DFT results

* F6 Fe2 Li1 [C2/m, no. 12], element: Li: r2SCAN+U energy above hull after full Li removal 96 meV per atom